Computed values

(11-20)-oriented ordered AlAs0.5Sb0.5 surface in R3m, slab thickness = 8.5 Å by DFT-PBEsol (remark: doubtful: it includes the strain energy of another functional's geometry) => surface formation energy 0.67 J/m²
(11-20)-oriented CuNi surface in P-6m2, slab thickness = 8.6 Å by DFT-PBE (remark: doubtful: it includes the strain energy of another functional's geometry) => surface formation energy 1.94 J/m²
(110)-oriented In4Au surface in Ccce, slab thickness = 5.6 Å by DFT-PBEsol => surface formation energy 0.56 J/m²
(11-20)-oriented MgCdSSe surface in P3m1, slab thickness = 4.2 Å by DFT-PBE (remark: doubtful: it includes the strain energy of another functional's geometry) => surface formation energy 0.38 J/m²